Task: estimate the r²SCAN+rVV10 result for AgRbB2Cl8 (R-3).
Answer: m*_DOS (electrons) 1.1 m_e, Nc at 300 K 2.8e+19 cm⁻³, ΔE to next CB 1.30 eV, hole effective mass 3.8 m_e, valence band DOS mass 8.3 m_e and VB effective density of states at 300 K 6e+20 cm⁻³